## Sr5CaO6 (C2/m), Y substituting for Sr (site 2 of 3), 5% Y
HSE06 results
computed widest gap near the Fermi level: 4.787 eV
computed gap between filled and empty levels: 0.000 eV